Calculated properties

HSE06+SOC run on monoclinic Hg2CdS3 [Cc], conduction electrons finished: S (600 K, doping 1e+18 cm⁻³) = -293 μV/K, S (600 K, doping 1e+19 cm⁻³) = -125 μV/K